First-principles data

InGaO3 (0001) on rhombohedral CuAlO2 (11-20), lattice match 2 by r2SCAN+rVV10 => work of interfacial separation 1.39 J/m², shortest nearest-neighbor distance across the interface 1.75 angstrom, interface dipole Δ 0.344 eV
P6/mmm NdGa2(0001) on Fm-3m CoSi2(111) by r2SCAN+rVV10 => work of interfacial separation 2.73 J/m², shortest nearest-neighbor distance across the interface 2.80 angstrom, contact potential V_c -1.90 eV